First-principles data

When CaIn2O4 [P21/m] is calculated with r2SCAN, the mean distance from Ca to its 5 nearest neighbours is 2.429 Å. We ran HSE06 on BaCaBeN2 [Cmcm] and found that its mean distance from Ca to its 5 nearest neighbours is 2.660 Å.